DFT results

## amorphous ZrSiO4, reaction Zr-O + H2O → Zr-OH + H-O of one molecule with one Zr-O bond, at one 2.23 Å bond picked as typical, with the attacked Zr bonded to 7 O, and the leaving O to 4 Zr at angles of 97°, 109° and 140° to the bond, in the product
r²SCAN+rVV10 results
remark: a learned potential made the glass; other bonds change too; the attacked bond doesn't fully break
internuclear distance r between the attacked zirconium and the leaving oxygen: 2.30 angstrom
Zr(attacked)–O(molecule) distance: 2.41 angstrom
d(O_molecule–H_transferred): 2.30 angstrom
leaving O–transferred H separation: 1.00 angstrom